Simulation summary

When ZrGeSb [P4/nmm] is calculated with r2SCAN+rVV10, the average volume per atom is 21.0 Å3/atom.